Calculated properties

HgZnSe2 (P2) / DFT-r2SCAN / calculated smallest valence-to-conduction band gap at the same k-point 0.534 eV
tetragonal CdGaAlSe4 (I-4) / r²SCAN+D4 (remark: doubtful: it includes the strain energy of another functional's geometry) / heat of formation -0.85 eV atom⁻¹
orthorhombic Ba3HfTi2O9 (Pmm2), uniaxial [010] strain of -1.6% / SevenNet-0 (machine-learned potential) / strain energy per atom 2.423 meV per atom / tension-positive uniaxial stress -3.484 GPa
corundum-type chromic oxide / DFT-PBE (remark: doubtful) / electron effective mass 3.50 m_e
hexagonal PtTe (P6_3/mmc) / optB86b-vdW (remark: doubtful: it includes the strain energy of another functional's geometry) / relative energy E_rel (reference: R-3m structure) 141.9 meV per atom
NbNiAl2 (Fm-3m) / MACE-MPA-0 (machine-learned potential) (remark: without LO-TO splitting) / top zone-centre optical mode 311 1/cm
tetragonal ordered Sn0.25Si0.25Ge0.5 (I-42d) / B3PW91 / calculated smallest valence-to-conduction band gap at the same k-point 1.117 eV
Ta4WMo3N8 (C2/m) / DFT-r2SCAN / density of electronic states g(E) within roughly 0.4 eV on either side of the Fermi level 0.382 states/eV per atom